Task: estimate the harmonic transition-state theory on rev-vdW-DF2 result for the reaction Mo((CH3)3CN)2(N(CH3)2)2* → Mo((CH3)3CN)2(N(CH3)2)* + N(CH3)2* on Mo(110) precovered with 9.1 NH per nm² (1.75 nm² surface supercell) (remark: this method missed its lab check on clean surfaces' barriers; the layer rearranges into a higher form than its reference, and a lower one may exist; may be too fast, as any rise to the separated fragments isn't counted).
Answer: decadic logarithm of the reactive sticking coefficient at 300 °C in the absence of blocking by the layer -11.4

Q: What does harmonic transition-state theory on RPBE//rev-vdW-DF2 give for the reaction Ru(tmm)(CO)3* → Ru(CH2C(CH)CH2)(CO)3* + H* on Ru(0001) precovered with 3.1 tmm per nm² (1.59 nm² cell, tmm: trimethylenemethane) (remark: may be too fast, as any rise to the separated fragments isn't counted)?
A: The decadic logarithm of the reactive sticking coefficient at 300 °C in the absence of blocking by the layer is -39.5.